First-principles data

PET-OMAD-S (machine-learned potential) predicts that the (11-20) surface of Zr2Mo2C3 [R3m] (7.9 Å film) has a surface energy γ of 2.69 J/m2.

hybrid DFT (HSE06) gives neutral V_{Sn} in SnGeSi4N8 [I-4, tetragonal] (56-atom cell) an average outward movement of the atoms coordinating the defect site of -0.069 Å and a largest displacement magnitude among host-lattice atoms of 0.086 Å.

hybrid DFT (HSE06) predicts that Bi_{Se} in BaTeSe2 [P4mm, tetragonal] (12.5% Bi) (remark: doubtful: this method may have relaxed the cell to another structure than the given one) has an electronic density of states near the Fermi level (within about 0.4 eV) of 0.173 states/eV per atom.

r²SCAN+SOC predicts that the (010) surface of Sr2AuIn3 [Cm] (7.3 Å film) has an electronic density of states near the Fermi level (within about 0.2 eV) of 0.651 states/eV per atom.

r²SCAN-L gives Cr2Pd5Pt [I4/mmm, tetragonal] (remark: not the ground state) a net spin moment of 0.72 μ_B/atom.

r²SCAN+rVV10 gives GaAlS2Se [Cm, monoclinic] (remark: doubtful) an electron effective mass of 0.26 m_0.

hybrid DFT (HSE06) gives a (010)-oriented HNiOCl surface [R3m, rhombohedral] (6.5 Å film) a calculated E_gap of 4.10 eV.

hybrid DFT (HSE06) predicts that a (010)-oriented Ga2Al2AsSb3 surface [Cm, monoclinic] (8.5 Å film) has a mean distance to the closest neighbouring atom of 2.548 Å, a film thickness measured between the outermost atomic centers of 7.157 Å and a min. internuclear distance of 2.430 Å.

HSE12 gives AsSeCl [C2/m, monoclinic] a calculated E_gap of 1.83 eV.

hybrid DFT (HSE06) predicts that a (11-20)-oriented HgSnBi2 surface [R-3m, rhombohedral] (6.6 Å film) (remark: doubtful) has an electronic density of states near the Fermi level (within about 0.2 eV) of 0.342 states/eV per atom.

hybrid DFT (HSE06) predicts that the (100) surface of CaMnOS [Cmc21] (9.4 Å film) (remark: not the ground state) has a net spin moment of 1.25 μ_B/atom.

mBEEF gives a (11-20)-oriented CdAl4Sb4S surface [R3m, rhombohedral] (4.3 Å film) a conduction band minimum below the vacuum level of 3.70 eV.

HSE06+D3(BJ) predicts that Sc_{Hf} (next to 3 Se and 3 Te) in Hf3TiSe4Te4 [P3m1, trigonal] (1 in 9) has an electronic density of states near the Fermi level (within about 0.4 eV) of 0.141 states/eV per atom.

r²SCAN+rVV10 gives Sr4RhAg2 [C2/m, monoclinic] (remark: doubtful: it includes the strain energy of another functional's geometry) a formation energy from the elements of -0.18 eV/atom.

DFT (r2SCAN) gives CaAg6Al6 [C2/m, monoclinic] an a-axis length of 10.81 Å, a lattice parameter b of 9.054 Å and a length of lattice vector c of 5.369 Å.

GFN1-xTB (tight binding) gives InAlGaP2As [C2, monoclinic] an atomic volume of 23.3 Å³ per atom.

optB88-vdW gives the (110) surface of TaAl [I41/amd] (11.1 Å film) (remark: doubtful: it includes the strain energy of another functional's geometry) a surface energy γ of 2.27 J/m2.

DFT-PBEsol predicts that Cs2Rh2NiS4 [Fmmm] has an aggregate compressional wave velocity V_P of 2.742 km s⁻¹, a polycrystalline shear wave velocity of 1.392 km s⁻¹ and a Debye temperature Θ_D from the average sound velocity of 159.8 K.

HSE12 gives a (100)-oriented Ra2MgF6 surface [I4/mmm, tetragonal] (8.2 Å film) a calculated minimum direct band gap of 7.814 eV.

PBEsol+DMFT gives a (10-10)-oriented Zr3Rh2AuAl3 surface [P-62m, hexagonal] (6.3 Å film) a maximum PM-phase persistent d-shell moment of 0.052 Bohr magnetons, a largest unscreened (instantaneous) d-shell local moment of 1.212 Bohr magnetons and a quasiparticle mass enhancement factor m*/m_b of 1.017.

DFT (r2SCAN) predicts that neutral V_{Cu} in copper sulfate [P-42c, tetragonal] (24-atom cell) has an electronic density of states near the Fermi level (within about 0.4 eV) of 0.141 states/eV per atom, a near-E_F spin polarization of -51.78 %, a M_tot per cell of 5 Bohr magnetons and a largest atomic spin magnetic moment of 0.876 Bohr magnetons.

PBEsol+DMFT gives a neutral Pd-on-As antisite in CoPd5As [P4/mmm] (28-atom cell) a maximum PM-phase persistent d-shell moment of 1.910 Bohr magnetons and a largest unscreened (instantaneous) d-shell local moment of 2.011 Bohr magnetons.

GAM gives Al substituting for As (site 1 of 2) in La5As4S [Fmmm] (1 in 12) a substitutional energy of 3.88 eV.

r²SCAN+D3(BJ)-ATM predicts that Ta2NbAsP2 [Amm2, orthorhombic] has a formation energy from the elements of -0.96 eV/atom.